Computed values

[SevenNet-0 (machine-learned potential)] GaInAsSb (R3m), +4.5% [0001] uniaxial strain (remark: without LO-TO splitting): highest zone-center phonon frequency = 187 cm⁻¹